Computed values

CoSnF6 (Fm-3m) by r2SCAN+rVV10 (remark: doubtful: the run may have ended in a false, metastable or unconverged electronic or spin state) → average DOS within approximately ±0.2 eV of the Fermi level 1.033 states/eV per atom
AuSbBiCl (P3m1) by PBE+D3(BJ) (remark: doubtful) → average DOS within approximately ±0.2 eV of the Fermi level 0.342 states/eV per atom
zinc arsenide (Pn-3m) by optB88-vdW (remark: doubtful) → average DOS within approximately ±0.2 eV of the Fermi level 0.173 states/eV per atom
MgAu4Sn intermetallic (F-43m) by r2SCAN → average DOS within approximately ±0.2 eV of the Fermi level 0.286 states/eV per atom
hafnium platinum silicide HfPtSi2 (Pmc2_1), (010) biaxial strain, ε = -2.4% by r2SCAN → average DOS within approximately ±0.2 eV of the Fermi level 0.443 states/eV per atom, strain energy per atom 10.11 meV/atom, average in-plane normal stress (+ tensile, − compressive) -3.927 GPa
hafnium zirconium tungsten carbide HfZr3WC5 (R3m) by vdW-DF-cx → average DOS within approximately ±0.2 eV of the Fermi level 0.232 states/eV per atom
CrTiNbN3 (P3m1), -3% biaxial strain in the (0001) plane by rSCAN → average DOS within approximately ±0.2 eV of the Fermi level 0.319 states/eV per atom, spin polarization near E_F -17.61 %, highest spin magnetic moment among all atomic sites 2.552 μB
SnSi4C3Ge2 (P3m1), at 2.5 GPa by GFN1-xTB (tight binding) → average DOS within approximately ±0.2 eV of the Fermi level 0.096 states/eV per atom
SnSeTe, 2D sheet by LDA (VWN) → average DOS within approximately ±0.2 eV of the Fermi level 0.424 states/eV per atom
mitrofanovite Pt3Te4, (0001) biaxial strain, ε = +1.6% by LDA → average DOS within approximately ±0.2 eV of the Fermi level 0.344 states/eV per atom, strain energy per atom 5.909 meV/atom, average in-plane normal stress (+ tensile, − compressive) 2.618 GPa
B2 CuTi (Pm-3m) by PBEsol → average DOS within approximately ±0.2 eV of the Fermi level 1.856 states/eV per atom, average Fermi velocity 2.032 10⁵ m/s
nickel by revPBE → average DOS within approximately ±0.2 eV of the Fermi level 1.709 states/eV per atom, average Fermi velocity 2.773 10⁵ m/s, spin polarization near E_F -79.22 %, G_VRH 91.56 GPa, Young's modulus (Voigt–Reuss–Hill average) 235.9 GPa, elastic stiffness constant C11 261.9 GPa; vs experiment: shear modulus = 80 GPa, Young's modulus = 200 GPa (annealed), C11 = 248.1 GPa (fcc, 298 K)